At the HSE06 level, ordered Cs$_{0.5}$Rb$_{1.5}$TlCl$_5$ in No. 25 (remark: doubtful: the cell and its end members may not have kept one structure) shows an energy relative to the composition-weighted average of Cs$_2$TlCl$_5$ and Rb$_2$TlCl$_5$ in their I4mm forms of 0.869 meV per atom.